First-principles data

Task: estimate the HSE06 ΔSCF on r²SCAN+rVV10 geometries result for an F atom (bonded to Si of the surface) of reacted hexafluorobutadiene (split into C5H3F5 (with CH3 from the slab, with no bond to the surface) and F (on Si)) on amorphous SiO2 surface at a coverage of 4.1 Si-CH3 groups per nm² (at a coverage of 0.69/nm²) (remark: not checked against measurements; one small patch, and a learned potential made the glass; other products may be lower).
Answer: core-level F 1s binding-energy shift (relative to F bonded to C in gaseous C4F6, 1.35 Å from its heavy neighbour) -1.46 eV

Task: estimate the rev-vdW-DF2//r²SCAN+rVV10 result for the reaction Rh* + Hacac(g) → Rh(acac)* + 0.5 H2(g) at the added Rh atom (originally bonded to 3 Rh) on Rh(111) with an adatom (1.55 nm² cell) (remark: not checked against measurements; its electronic state is in doubt; r2SCAN+rVV10's magnetism here may be an artefact).
Answer: reaction energy of the ligand's uptake -1.40 eV

Q: What does LC-ωPBE-D3(BJ)/SMD//B3LYP-D4 with no outer waters give for the aqueous conversion of [Ca(HO2)(OH)(H2O)5] (distorted pentagonal bipyramidal, singlet, ligand bound by 1 OH, protonated at coordinated O) to [Ca(HO2)(OH)(H2O)4] (pentagonal bipyramidal, singlet, ligand bound by 1 O and 1 OH, protonated at coordinated O) (balanced by liquid water; ligand, in any protonation state: peroxide) (remark: not checked against measurements)?
A: The standard Gibbs energy change at 25 °C is -3.9 kJ/mol.

Q: What does harmonic transition-state theory on r²SCAN+rVV10//rev-vdW-DF2 give for *SiBrI3 → *SiBrI2 + *I on TaSi2(10-12) (Si-terminated) (remark: the same calculation in rev-vdW-DF2 missed its lab check on barriers)?
A: The log10 of the forward rate constant in s⁻¹ (200 °C) is 10.0, the log10 of the forward rate constant in s⁻¹ (300 °C) is 10.5, the log10 of the forward rate constant in s⁻¹ (400 °C) is 10.8 and the log10 of the reaction probability per collision from the gas (300 °C) is -1.1.

Q: What does r²SCAN-D4/SMD//B3LYP-D4 with no outer waters give for the aqueous conversion of [ZrF4(H2O)4] (dodecahedral, singlet) to [ZrF4(H2O)3] (capped octahedral, singlet) (liquid water as the balancing species) (remark: not checked against measurements)?
A: The standard Gibbs energy change at 25 °C is -0.5 kJ/mol.

Task: estimate the r²SCAN-D4//ωB97X-D3(BJ) result for the gas-phase EI fragmentation pathway NbH2 + e⁻ → NbH + H⁺ + 2e⁻ (remark: not checked against measurements).
Answer: thermochemical threshold energy at 0 K 16.23 eV

Q: What does r²SCAN molecular dynamics give for the recoil ejection of Si from the surface of p(2×2)-reconstructed clean Si(100) with buckled dimers (kick 25° from the outward normal at a random open azimuth to the Si atom, which has 3 Si-Si bonds to the surface and is outermost, 1.18 nm² cell at 0 K, one trajectory after a recoil of 9.555 eV)?
A: The magnetic moment within the Si's atomic spheres (at 7.89 fs) is 0.00 μB, the magnetic moment within the Si's atomic spheres (at 15.16 fs) is 0.00 μB, the magnetic moment within the Si's atomic spheres (at 23.26 fs) is 0.14 μB, the magnetic moment within the Si's atomic spheres (at 34 fs) is 0.31 μB, the magnetic moment within the Si's atomic spheres (at 46.1 fs) is 0.37 μB and the magnetic moment within the Si's atomic spheres (at 61.23 fs) is 0.43 μB.

Task: estimate the r²SCAN on r²SCAN+rVV10 geometries result for a surface W atom (bonded to 10 W, and to C and O of the adsorbate; 0.1 Å above the adsorbate-free surface's top heavy atom; one of 2 alike) beside the adsorbed product of the step CoCp(CO)2 → Co(C5H5)(CO)* + CO* on adsorbate-free W(110) (at a coverage of 0.88/nm²) (remark: the product may have lower forms).
Answer: Bader charge of W (ground state) 0.37 e, Bader charge of W (with the core hole, counting its charge) -0.18 e and range of the initial-state W 4f7/2 shifts over the like atoms (highest less lowest) 0.24 eV

Q: What does ωB97X-D3(BJ) give for gaseous InMe2Br⁺ (doublet, cation of: bromodimethylindium)?
A: The highest Hirshfeld spin population on one methyl ligand is 0.73 and the Hirshfeld spin population on the Br atom is 0.06.

Task: estimate the optB88-vdW//rev-vdW-DF2 result for the elementary step CCHCHCHCHC* → 2CHCHC* on the Ru(10-15) surface (remark: the same calculation in rev-vdW-DF2 missed its lab check).
Answer: activation barrier from the adsorbed reactant 0.74 eV

Task: estimate the DD-RSH-CAM result for a Ti-on-Si substitution (Ti_Si) in disilicon dinitride oxide (space group Cmc21) (remark: less sure for a partly filled d or f shell; the host's gap may be too wide; this method missed its lab check).
Answer: transition level above valence band (0/-1) 5.01 eV, transition level below conduction band (0/-1) 3.09 eV, transition level above valence band (-1/-3) 7.42 eV and transition level below conduction band (-1/-3) 0.69 eV

Q: What does ωB97X-D3(BJ) give for the gas-phase addition TS for MoO2F2 + H2O → MoO(OH)2F2 (singlet PES)?
A: The H-O distance (breaking bond) is 1.26 Å, the H-O Mayer bond order (breaking bond) is 0.39, the Mo-O distance (forming bond) is 2.09 Å, the Mo-O Mayer bond order (forming bond) is 0.66, the H-O distance (forming bond) is 1.18 Å and the H-O Mayer bond order (forming bond) is 0.50.

Q: What does LAK on r²SCAN geometries give for an O atom (bonded to 2 Ga and 1 Zn; 3.28 Å from the defect) at interstitial H (charge +1; as a hydroxyl; nearest metals Ga at 2.5 Å, Ga at 2.5 Å, In at 2.6 Å, Ga at 2.9 Å and Ga at 3.3 Å) in amorphous 1:2:1 indium-gallium-zinc oxide (remark: such values missed their lab check; a learned potential made the glass)?
A: The quadrupole coupling C_Q of ¹⁷O is 4.33 MHz.

Q: What does B2GP-PLYP-D3(BJ)//ωB97X-D3(BJ) give for the gas-phase dissociative ionization e⁻ + GaCl2(OiPr) → GaCl2 + OiPr⁺ (rearranged) + 2 e⁻ (remark: not checked against measurements)?
A: The thermochemical threshold energy at 0 K is 9.43 eV.

Task: estimate the r2SCAN meta-GGA result for a Sb-on-B substitution (Sb_B) in cubic boron arsenide (space group F-43m) (q = +2).
Answer: distance from Sb to As (the 4 nearest As) 2.46 Å and stretching force constant between Sb and As (the 4 nearest As) 12.5 eV/Å²

Task: estimate the r²SCAN ΔSCF on r²SCAN+rVV10 geometries result for a surface Co atom (bonded to 7 Si, and to Zn of the adsorbate; 0.6 Å below the adsorbate-free surface's top heavy atom) beside reacted ZnMe2 (split into CH3Zn (on Co) and CH3 (on Si)) on clean Si-Co-Si trilayer-terminated CoSi2(111) (at a coverage of 0.91/nm²) (remark: its lab check passed, but had no case like this; its calibration, in a metal, may not carry over; other products may be lower).
Answer: core-level Co 2p3/2 binding energy (from the Fermi level, calibrated to one measured line) 778.40 eV

Q: What does r2SCAN meta-GGA give for a N-on-O substitution (N_O) in B4 zinc oxide (total magnetic moment 2 μB for q = +1 and 1 μB for q = 0) (remark: one charge is never the lowest (negative U); one charge would lose its carrier to a band; from an extrapolated curve; such values missed their lab check)?
A: The relaxation energy (charge +1, from the geometry of charge 0) is 0.26 eV and the Huang Rhys factor (charge +1, from the geometry of charge 0) is 6.2.

Task: estimate the HSE06 hybrid DFT result for wurtzite AlN with 6.25% Zn and 2.08% W on the cation sublattice (fully relaxed, single Al44Zn3WN48 SQS, single domain) (remark: the same calculation in r2SCAN+rVV10 missed its lab check).
Answer: piezoelectric constant d33 5.9 pm/V, piezoelectric constant d31 -2.4 pm/V, piezoelectric constant d15 -2.6 pm/V and piezoelectric constant d33,f of a clamped film (along c) 4.41 pm/V

Task: estimate the r2SCAN meta-GGA result for a Ga dangling bond (backed by three N) near the interface of Al2SiO5 on GaN(0001) (0.9 Å into the GaN from interface 1, the Ga face, (0001), of GaN against Al2SiO5, total charge +1, reaction: Ga-H + H on an anion → bare Ga + H2) (remark: one path at one site in one model; not checked against measurements).
Answer: energy of the transition state relative to the neutral dangling bond alone, H2 in the gas and a hole at the valence edge of GaN -1.63 eV and energy of the final state relative to the neutral dangling bond alone, H2 in the gas and a hole at the valence edge of GaN -1.78 eV

Q: What does HSE06 on r²SCAN geometries give for an In atom (neighbours O at 2.07, 2.09, 2.12 and 2.40 Å; nearest metal Ga at 2.92 Å; 2.31 Å from the defect) with the most spin in its sphere at an O vacancy holding one H (charge 0; as H on metal; the missing O was bonded to 3 In; nearest metals In at 2.0 Å, In at 2.3 Å, In at 2.5 Å, In at 3.0 Å and In at 3.5 Å) in amorphous 3:2:1 indium-gallium-zinc oxide (remark: not checked against measurements; a learned potential made the glass; it may ionize in a larger cell; this method's Ga and In couplings were 30 to 70% too small in two measured radicals; the isotropic part lacks core polarization; this form is never the stable one in HSE06)?
A: The isotropic ¹¹⁵In hyperfine coupling is 2631 MHz, the principal ¹¹⁵In hyperfine value (smallest in size) is 2567 MHz, the principal ¹¹⁵In hyperfine value (middle in size) is 2570 MHz and the principal ¹¹⁵In hyperfine value (largest in size) is 2756 MHz.

Task: estimate the ωB97X-D3(BJ) result for gaseous GaBr3(NCMe)⁺ (doublet, cation of: (acetonitrile)tribromogallium).
Answer: shortest Ga-Br distance (center to ligand) 2.219 Å, longest Ga-Br distance (center to ligand) 2.353 Å, Ga-N distance 1.974 Å, smallest Br-Ga-Br angle 76 degrees, largest Br-Ga-Br angle 127 degrees and smallest Br-Ga-N angle 106 degrees

Task: estimate the LDA on r²SCAN+rVV10 geometries result for an orthorhombic (Pca2_1) Hf0.5Zr0.5O2(111) ferroelectric capacitor with N-terminated MoN(0001) electrodes at zero bias (6-cation-layer film, cation-ordered, MoN electrodes (NiAs structure) strained to the film's lattice, monodomain, sharp interfaces, polarization referenced to the cubic fluorite phase) (remark: not checked against measurements; the electrode is strained by up to 5.4%; an electrode reconstructed).
Answer: out-of-plane electric field in the film (negative if it opposes the polarization) -1.4 MV/cm

Q: What does PBEsol + Boltzmann transport with a constant mean free path give for La7Os4C9 (space group C2/m) (r2SCAN-relaxed structure, b < c < a) (remark: the same calculation in r2SCAN missed its lab check)?
A: The ordinary weak-field Hall coefficient at 295 K (negative if electron-like) (averaged over directions) is 11.8 ×10⁻¹⁰ m³/C.

Task: estimate the ωB97M-V without VV10//ωB97X-D3(BJ) result for gaseous ClF5 (name: chlorine pentafluoride).
Answer: dipole moment 0.59 D